Computed values

amorphous In-Ga-Zn-O (In:Ga:Zn = 3:2:1), O atom (bonded to 2 In and 1 Ga; 2.73 Å from the defect) at an O vacancy holding two H (charge 0; as two H on metals; the missing O was bonded to 2 In and 2 Ga; nearest metals Ga at 1.6 Å, Ga at 1.9 Å, In at 2.9 Å, In at 3.4 Å and In at 3.5 Å) by DFT (r2SCAN) (remark: not checked against measurements; a learned potential made the glass; includes a lasting rearrangement of the glass; with the core hole its sign may differ) => initial-state chemical shift of the O 1s binding energy from its mean in the defect-free film 0.16 eV, initial-state O 1s core-level binding energy shift relative to the same atom in the defect-free structure 0.12 eV
a-GaZnO (Ga:Zn = 1:2), O atom (bonded to 1 Ga and 2 Zn; to 2 Ga and 2 Zn without the defect; 1.92 Å from the defect) at an O vacancy (charge +2; the missing O was bonded to 1 Ga and 3 Zn; nearest metals Zn at 2.3 Å, Zn at 2.4 Å, Zn at 2.7 Å, Ga at 3.0 Å and Ga at 3.5 Å) by DFT (r2SCAN) (remark: not checked against measurements; a learned potential made the glass; without the cell's charged background, about 0.2 eV higher per unit of positive charge; with the core hole its sign may differ) => initial-state chemical shift of the O 1s binding energy from its mean in the defect-free film 0.00 eV, initial-state O 1s core-level binding energy shift relative to the same atom in the defect-free structure 0.11 eV
a-GaZnO (Ga:Zn = 1:1), O atom (bonded to 3 Ga; 2.75 Å from the defect) at interstitial H (charge -1; as a hydroxyl; nearest metals Zn at 2.5 Å, Ga at 2.6 Å, Ga at 2.6 Å, Zn at 2.7 Å and Zn at 2.9 Å) by DFT (r2SCAN) (remark: not checked against measurements; a learned potential made the glass; metals trap two of the electrons; without the cell's charged background, about 0.2 eV higher per unit of positive charge; with the core hole its sign may differ) => initial-state chemical shift of the O 1s binding energy from its mean in the defect-free film -0.11 eV, initial-state O 1s core-level binding energy shift relative to the same atom in the defect-free structure -0.26 eV
amorphous In-Ga-Zn-O (In:Ga:Zn = 2:3:1), O atom (bonded to 1 In and 2 Ga; 3.63 Å from the defect) at interstitial H (charge -1; as a hydroxyl; nearest metals Zn at 2.2 Å, In at 2.4 Å, In at 2.6 Å, In at 2.8 Å and Ga at 3.3 Å) by DFT (r2SCAN) (remark: not checked against measurements; a learned potential made the glass; metals trap two of the electrons, and in HSE06 such forms are almost never as stable as charge +1; without the cell's charged background, about 0.2 eV higher per unit of positive charge; with the core hole its sign may differ) => initial-state chemical shift of the O 1s binding energy from its mean in the defect-free film 0.28 eV, initial-state O 1s core-level binding energy shift relative to the same atom in the defect-free structure 0.26 eV
a-InGaO (In:Ga = 1:5), O atom (neighbours Ga at 1.95 Å (which has 3 O), Ga at 2.00 Å (5 O), In at 2.10 Å (3 O), In at 2.58 Å (5 O); 2.59 Å from the defect) at an O vacancy holding one H (charge -1; as H on metal; the missing O was bonded to 1 In and 2 Ga; nearest metals In at 1.8 Å, Ga at 2.0 Å, Ga at 2.2 Å, Ga at 3.3 Å and Ga at 3.5 Å) by DFT (r2SCAN) (remark: not checked against measurements; a learned potential made the glass; metals trap two of the electrons, and in HSE06 such forms are almost never as stable as charge +1; without the cell's charged background, about 0.2 eV higher per unit of positive charge; with the core hole its sign may differ) => initial-state chemical shift of the O 1s binding energy from its mean in the defect-free film 0.06 eV, initial-state O 1s core-level binding energy shift relative to the same atom in the defect-free structure 0.28 eV
a-InZnO (In:Zn = 2:1), O atom (bonded to 3 In; 2.58 Å from the defect) at an O vacancy with one H 3.1 Å away (charge -1; as H on metal; the missing O was bonded to 3 In; the metals nearest to the vacant site are In at 1.5 Å, In at 2.1 Å, In at 2.4 Å, Zn at 2.4 Å and In at 3.6 Å) by DFT (r2SCAN) (remark: not checked against measurements; a learned potential made the glass; it may ionize in a larger cell; metals trap two of the electrons, and in HSE06 such forms are almost never as stable as charge +1; includes a lasting rearrangement of the glass; without the cell's charged background, about 0.2 eV higher per unit of positive charge; with the core hole its sign may differ) => initial-state chemical shift of the O 1s binding energy from its mean in the defect-free film 0.03 eV, initial-state O 1s core-level binding energy shift relative to the same atom in the defect-free structure 0.36 eV
amorphous InGaZnO4 (cooled at 3 K/ps), O atom (of a hydroxyl; neighbours Ga at 1.84 Å (which has 4 O), Zn at 2.02 Å (5 O); H at 0.983 Å; 0.98 Å from the defect) at interstitial H (charge +1; as a hydroxyl; nearest metals Ga at 2.4 Å, Zn at 2.5 Å, In at 2.9 Å, Zn at 3.0 Å and Ga at 3.3 Å) by DFT (r2SCAN) (remark: not checked against measurements; a learned potential made the glass; without the cell's charged background, about 0.2 eV higher per unit of positive charge; with the core hole its sign may differ) => initial-state chemical shift of the O 1s binding energy from its mean in the defect-free film 0.93 eV, initial-state O 1s core-level binding energy shift relative to the same atom in the defect-free structure 1.22 eV
a-InGaO (In:Ga = 1:2), O atom (bonded to 1 In and 3 Ga; 2.75 Å from the defect) at an O vacancy (charge +2; the missing O was bonded to 1 In and 2 Ga; nearest metals In at 2.4 Å, Ga at 2.5 Å, Ga at 2.6 Å, Ga at 2.8 Å and Ga at 3.2 Å) by DFT (r2SCAN) (remark: not checked against measurements; a learned potential made the glass; includes a lasting rearrangement of the glass; without the cell's charged background, about 0.2 eV higher per unit of positive charge; with the core hole its sign may differ) => initial-state chemical shift of the O 1s binding energy from its mean in the defect-free film 0.10 eV, initial-state O 1s core-level binding energy shift relative to the same atom in the defect-free structure 0.04 eV